- amorphous InGaZnO4 of low density (4.75 g/cm³), Zn atom (bonded to 4 O; 3.60 Å from the defect) at an O vacancy (charge +2; the missing O was bonded to 1 In and 2 Ga; nearest metals Ga at 1.9 Å, Ga at 2.0 Å, In at 2.4 Å, Ga at 3.3 Å and Ga at 3.5 Å): LAK on r2SCAN geometries (remark: such values missed their lab check; a learned potential made the glass; the sign means little, as η is near 1) electric quadrupole interaction constant C_Q(⁶⁷Zn) -26.3 MHz
- α-cristobalite SiO2(101) slab with single (Q3) silanols at a coverage of 4.9 nm⁻², N atom (in C8H19HfN2; bonded to 2 C and Hf; accepting an H bond from O) of the adsorbed product of the step O-Hf(NEt2)3* → O-Hf(NEt2)(NEtCHMe)* + HNEt2 (earlier: Hf(NEt2)4 binds at O-H and loses NEt2 as HNEt2), surface coverage 0.61 nm⁻²: PBEsol ΔSCF on r2SCAN+rVV10 geometries (remark: its lab check passed, but had no case like this; the product may have lower forms) E_B(N 1s) (adsorbate-free surface E_vac = 0, calibrated to one experimental line) 403.13 eV
- 0.25 ML O(hcp)/Ru(0001)-(2×2), C atom (bonded to H, 2 C and Co; one of 9 alike) of intact adsorbed CoCp2, surface coverage 0.99 nm⁻²: r2SCAN on r2SCAN+rVV10 geometries (remark: the hole is probably overscreened in this small cell) Q_Bader of C (final state, incl. core-hole charge) -1.25 e, Bader electron gain ΔN of the adsorbate in response to core ionization (overestimates the transferred charge) 0.89
- reaction W(CH3)F5* + H* → WF5* + CH4* on the W(110) surface: r2SCAN+rVV10//rev-vdW-DF2 (remark: the same calculation in rev-vdW-DF2 missed its lab check; only an estimate, as no saddle converged) activation energy relative to the separately adsorbed reactants 0.12 eV
- HF-treated amorphous HfO2 (bare before treatment, 2.5 HF/nm² adsorbed), surface unit cell of 1.20 nm²: RPBE//r2SCAN+rVV10 (remark: a rebuilt layer, which a real surface needn't reach; one patch of a glass that a learned potential made) modification-induced vacuum level shift, measured against the potential deep inside the slab -0.61 eV
- Au adsorbed on free-standing single-layer 2H-MoS2: dielectric-dependent range-separated hybrid r2SCAN (remark: such values missed their lab check) ε(1+/0) − E_v 0.93 eV, E_c − ε(1+/0) 1.83 eV, (+1/0) charge transition level relative to the vacuum level -5.73 eV, ε(0/1-) − E_v 2.47 eV, E_c − ε(0/1-) 0.28 eV, (0/-1) charge transition level relative to the vacuum level -4.19 eV
- Cu_5 cluster on the clean Ti-terminated TiN(111) surface, energetically best mounded or standing shape: PBEsol (remark: the slab's magnetism may be an artefact) shortest Cu-Cu internuclear distance in the cluster 2.36 Å, d_min(Ti_surf) 2.45 Å, Bader charge transfer from the cluster to the support (positive when the cluster loses electrons) -2.27 e, net Hirshfeld spin moment of the cluster 0.0 Bohr magnetons, cluster/support interaction energy with the isolated cluster kept at its adsorbed geometry (positive for attraction) 10.46 eV
- Hf adatom on free-standing DV-graphene with 4 rim C atoms exchanged for N: rev-vdW-DF2 on r2SCAN+rVV10 geometries (remark: the same calculation in r2SCAN+rVV10 missed its lab check) E_ads at the most favorable site, referenced to the isolated atom, positive for binding 9.05 eV, saddle-point energy for passing through, measured from the free-atom limit -7.68 eV, energy relative to an adatom on the pristine sheet at its deepest site -7.43 eV, saddle-point energy for permeation through the sheet, relative to an adatom on the pristine sheet -6.07 eV
- beta-N4Si3 (P63/m, no. 176), Ge substituting for N, net charge -2, electron spin 1/2, host N site with 3 bonds to Si averaging 1.74 Å, symmetry close to Cs: HSE06 (remark: this charge is never the stable one) net spin magnetization summed over all Ge sites 0.00 electrons, net spin magnetization summed over all N sites 0.37 electrons, net spin magnetization summed over all Si sites 0.62 electrons
- wurtzite AlN (P63mc, no. 186), P substituting for Al, charge state -2, P relaxed off-center: r2SCAN + T-matrix (remark: not checked against measurements; the defect's scattering is probably a little low; a weak resonance can come from the cell's size) resonant frequency of phonon–defect scattering 3.0 THz
- wurtzite AlN with Sc on an Al site paired with a vacant N site at the 180° domain wall on (21-30), array of kinks spaced 2.5 cells apart on an IDB*, wall moves as the kinks move, defect of charge +1 with its members at (0.333, 0.667, 0) and (0.333, 0.667, -0.5) of the non-polar parent cell, wall area 82 Å²/defect: r2SCAN on r2SCAN+rVV10 geometries (remark: not checked against measurements; uncorrected for its images' field, which can attract the wall) migration barrier for the domain-wall step through the defect, easier direction 0.594 eV, E_b (wall step through the defect, harder direction) 0.634 eV, overall energy barrier for the domain wall to pass the defect, easier direction 1.357 eV, largest overall uphill energy for the domain wall to get past the defect, harder of the two directions 1.499 eV
- a (001) superlattice of perovskite SrTiO3 and BaZrO3, 1 and 1 cation planes in turn, stress-free: HSE06 on r2SCAN+rVV10 geometries (remark: not checked against measurements) total energy minus the combined energy of 0.5 SrTiO3 and 0.5 BaZrO3, each in the perovskite structure 140.4 meV per formula unit